Calculated properties

1. cubic BaTiO3 (Pm-3m): DFT (r2SCAN) theoretical density 6.08 g/cm³, energy above the convex hull of competing phases 9 meV/atom, energy of cohesion 6.43 eV/atom; vs experiment: density 6.02 g/cm³ (cubic)
2. Os2HfSn (Fm-3m): r²SCAN+rVV10 theoretical density 16.99 g/cm³, energy of cohesion 7.18 eV/atom
3. CaPtIn4 (Cmcm, No. 63): DFT (r2SCAN) theoretical density 8.14 g/cm³, energy above the convex hull of competing phases 7 meV/atom, energy of cohesion 3.49 eV/atom, D(EF) 0.30 per eV per atom
4. orthorhombic neodymium ferrite: r²SCAN+U theoretical density 6.90 g/cm³, energy above the convex hull of competing phases -37 meV/atom; vs experiment: density 7.01 g/cm³ (orthorhombic)